Computed values

1. ZnBePt [F$\bar{4}$3m, #216]: r2SCAN magnetic moment per atom 0.00 μB per atom
2. Be2TaN2 [P-3m1]: r2SCAN magnetic moment per atom 0.00 μB per atom